Crystal	Case	Method	Remark	²H quadrupole coupling constant C_Q [MHz]	Asymmetry parameter η of the electric field gradient tensor
amorphous InGaZnO4 quenched at 270 K/ps	H atom (neighbours Ga at 1.67 Å (which has 5 O), Zn at 1.79 Å (3 O); nearest O at 2.52 and 2.63 Å) at an O vacancy holding one H (charge +1; as H on metal; the missing O was bonded to 1 In, 1 Ga and 2 Zn; nearest metals Ga at 1.9 Å, In at 2.2 Å, Zn at 2.3 Å, Zn at 2.5 Å and Zn at 3.6 Å)	LAK on r2SCAN geometries	such values missed their lab check, which had only other elements; a learned potential made the glass; includes a lasting rearrangement of the glass	0.076	0.08